Calculated properties

Within PBE+D3, ordered GaP0.75As0.25 in No. 115 (-2.4% (001) biaxial strain) (remark: without LO-TO splitting) is found to have a highest optical phonon frequency at Γ of 385 1/cm.

Within SCAN, C3GeSi4 in No. 186 (-4.5% axial strain in the [0001] direction) is found to have an atomic volume of 12.2 A^3/atom.

CoZnTe2 in R3m (-1.5% uniaxial strain along [1-100]) was studied in GGA-PBEsol, where its net spin moment equals 0.37 μ_B/atom.

Within PBE+U, CuNi2O3 in C2/m (remark: doubtful) is found to have a largest local spin magnetic moment μ_spin of 1.749 μ_B.

Within GGA-PBE, Hf2Se6Sn in No. 71 (at a pressure of 1 GPa) is found to have a maximum distance from Se to its first-shell neighbors of 3.084 Å and a dilatation ΔV/V of -1.471 %.

When SZn (phase not stated) is measured, the electron mass is 0.28 m_e (300 K). Within RPBE+D3, 8H-SZn is found to have an effective mass of electrons of 0.18 m₀.

Hf2O6Th in No. 12 was studied in GGA-PBEsol, where its atomic volume equals 14.3 A^3/atom.

YSc2In2N5 in R3m was studied in HSEsol, where its theoretical direct band gap equals 2.844 eV.

Within GGA-PBE, alpha-N4Si3 in No. 159 (-1.5% (0001) biaxial strain) (remark: doubtful) is found to have a strain energy of 7.302 meV atom⁻¹.

Within LDA, Cd3In2O8Si in No. 8 is found to have a mass per unit volume of 6.769 g/cm^3, a mean nearest-neighbour (NN) spacing of 2.003 Å, a lattice parameter a of 17.86 Å, a b lattice parameter of 3.168 Å, a length of lattice vector c of 6.343 Å and a lattice angle β of the conventional cell of 98.70 degrees.

FISr in No. 194 was studied in GGA-PBEsol, where its atomic volume equals 25.3 A^3/atom.

Within LAK, Mo4N3 in No. 139 is found to have a theoretical band gap of 0.00 eV.